DFT results

MoCl4 adsorbed on Si-terminated tetragonal MoSi2(112) precovered with 6.5 CH3 per nm², 1.24 nm² cell | RPBE//rev-vdW-DF2 (remark: the same calculation in rev-vdW-DF2 missed its lab check on clean surfaces; the surface itself rearranges; the layer rearranges into a higher form than its reference, and a lower one may exist; the layer has a lower arrangement that the search missed; may include a further rebuilding of the surface) | adsorption energy (negative if bound): 2.03 eV
amorphous In-Ga oxide (In:Ga = 2:1), O atom (bonded to 1 In and 2 Ga; 3.83 Å from the defect) at an O vacancy (charge +2; the missing O was bonded to 3 In; nearest metals In at 1.8 Å, In at 2.1 Å, In at 2.5 Å, In at 3.3 Å and Ga at 3.3 Å) | HSE06 on r2SCAN geometries (remark: such values missed their lab check; a learned potential made the glass; includes a lasting rearrangement of the glass) | quadrupole coupling C_Q of ¹⁷O: 3.21 MHz
one Hf atom on free-standing monolayer 1H-MoSe2 with O in place of one Se of the upper face | RPBE on r2SCAN+rVV10 geometries (remark: not checked against measurements; the highest hop lies on one face, not in the crossing; leaving the opening costs more; at its deepest site the atom has taken the place of one Mo, which it pushed off; a lower state that displaces an atom of the sheet isn't counted) | barrier to pass through the sheet from its deepest site: 1.94 eV
H-terminated Ge(111) (one H per top Ge) with 7.2 O per nm² adsorbed, surface area of 1.25 nm² per cell | HSE06//r2SCAN+rVV10 (remark: r2SCAN+rVV10 missed its lab check on level shifts) | highest occupied level of the slab's upper half (relative to vacuum): -5.17 eV | lowest unoccupied level of the slab's upper half (relative to vacuum): -4.17 eV
ZrO2(-111) (monoclinic, clean surface), ordered monolayer of the sulfonic acid C6H6O3S (R-SO3H → RSO3* + H*, R = phenyl, H* on a surface anion), 2-molecule cell, 4.51 molecules/nm² | optB88-vdW on rev-vdW-DF2 geometries (remark: not checked against measurements) | reaction energy per molecule (from the uncoated surface and the gas, negative if favourable): -2.75 eV
CoSi (P213), randomly placed interstitial N atoms, 3.1 per 100 lattice sites, begun with parallel moments | r2SCAN on PBEsol geometries (remark: this functional tends to overestimate metals' moments) | mean size of an atom's magnetic moment: 0.03 μB | largest size of an atom's magnetic moment: 0.85 μB
polar orthorhombic (Pca21) Hf0.5Zr0.5O2 with Al on 6.25% of the cation sites and Ta on 6.25% of the cation sites, (001) film at -2% biaxial strain, one quasi-random Hf14Zr14Al2Ta2O64 cell, uniform polarization reversal with oxygen crossing the cation planes, through Pbcm | PBEsol (remark: the same calculation in r2SCAN+rVV10 missed its lab check; real films switch at far lower fields) | intrinsic coercive field from the path's steepest slope (forward): 14.8 MV/cm | intrinsic coercive field from the path's steepest slope (backward): 13.4 MV/cm
vitreous Ta3N5, reaction Ta-N + H2S → Ta-SH + H-N of one molecule with one Ta-N bond, one representative scissile bond (2.09 Å), attacked Ta centre bound to 5 N, leaving-group N bound to 4 Ta at 97°, 99° and 148° to the scissile bond | rev-vdW-DF2 on r2SCAN+rVV10 geometries (remark: not checked against measurements; a learned potential made the glass; other bonds change too; the search is unsure in glasses with a metal) | energy of the molecule beside the bond before it reacts (relative to the free gas and the empty glass): 1.43 eV
α-quartz silicon(IV) oxide, (Ge_{Si}–H_{i}) defect complex, total magnetic moment 1 μB for q = 0 and 0 μB for q = -1 | r2SCAN (remark: it has rearranged away from the named sites; one charge is never the lowest (negative U); such values missed their lab check) | relaxation energy (charge 0, from the geometry of charge -1): 1.52 eV | Huang Rhys factor (charge 0, from the geometry of charge -1): 46 | effective phonon energy (charge 0, along the 0/-1 configuration coordinate): 27 meV | relaxation energy (charge -1, from the geometry of charge 0): 1.76 eV | Huang Rhys factor (charge -1, from the geometry of charge 0): 51 | effective phonon energy (charge -1, along the 0/-1 configuration coordinate): 29 meV
beta-trisilicon tetranitride, Pd_{Si} defect, charge -1, spin 3/2, about Cs symmetry, nucleus: N with 2 Si at 1.68 Å and 1 Pd at 2.03 Å, 2.03 Å from the atom with the most spin | HSE06 (remark: the ground state is unsure) | principal ¹⁴N hyperfine value (smallest in size): 14.9 MHz | principal ¹⁴N hyperfine value (middle in size): 18.0 MHz | principal ¹⁴N hyperfine value (largest in size): 24.3 MHz | core-polarization part of the isotropic ¹⁴N hyperfine coupling: -3.93 MHz
monoclinic hafnium dioxide (P21/c, monoclinic), (N_{O}–Sn_{Hf}) defect complex, charge +1, on the O site with 3 Hf at 2.04 to 2.14 Å, atom: N with 1 O at 1.51 Å, 1 Sn at 2.11 Å and 2 Hf at 2.20 Å, part of the defect | HSE06 ΔSCF on r2SCAN geometries (remark: such values missed their lab check) | core-level N 1s binding-energy shift (relative to N on O's site at charge -1): 3.09 eV
metallic rhodium (Fm-3m, cubic), randomly distributed substitutional Ti on Rh sites, 12.0 defects per 100 lattice sites | r2SCAN on PBEsol geometries | rough share of the projected density of states at the Fermi level (on Rh): 94 % | rough share of the projected density of states at the Fermi level (on Ti): 6 %